Simulation summary

[SevenNet-0 (machine-learned potential)] AlCuTe₄Zn₂ [#42]: volume = 28.7 Å³/atom
[PBEsol+SOC] AgAu [#129] (remark: doubtful): mean Fermi velocity = 10.06 10⁵ m/s